At the r2SCAN+rVV10 level, the band of the O-H stretch of weakly hydrogen-bonded OH bonded to Si (one mode per cell) at the reacting site before the step Al-O-H* + Hf(NMe2)4 → Al-O-Hf(NMe2)3* + HNMe2 (earlier: AlMe3 monomer binds at O-H and loses Me as CH4, then H2O replaces the grafted group's Me with OH, releasing CH4 (twice)) on α-cristobalite SiO2(101) surface with 4.9 single silanol groups per nm² (cell area 1.6 nm²) (remark: such values missed their lab check in r2SCAN+rVV10; rough for a hydrogen-bonded group) shows a Morse-corrected vibrational frequency of 3581 cm^-1.